First-principles data

Within r²SCAN, an O atom (bonded to 3 In and 1 Ga; 3.22 Å from the defect) at interstitial H (charge +1; as a hydroxyl; nearest metals In at 2.7 Å, Zn at 2.8 Å, In at 2.8 Å, In at 3.1 Å and In at 3.1 Å) in amorphous InGaZnO4 (cooled at 270 K/ps) (remark: such values missed their lab check; a learned potential made the glass; includes a lasting rearrangement of the glass) is found to have a C_Q (e²qQ/h) of ¹⁷O of -3.31 MHz and an electric-field-gradient (EFG) asymmetry η of 0.24.